Calculated properties

r2SCAN predicts that K2HgTe [Fm-3m] (remark: without LO-TO splitting) has a highest zone-center phonon frequency of 114 cm-1.